Simulation summary

Si(100)-(2×1), with one Br on each dimer atom, Al atom (in C2H6Al; bonded to 2 C, and to Br of the surface) of reacted AlMe3 (split into C2H6AlBr (with Br from the slab, with no bond to the surface) and CH3 (on Si)), coverage 0.85 per nm² by r²SCAN+rVV10 (remark: other products may be lower) -> bond length Al-C 1.94 Å, bond length Al-Br (to the surface) 2.28 Å, height above the adsorbate-free surface's top heavy atom 2.8 Å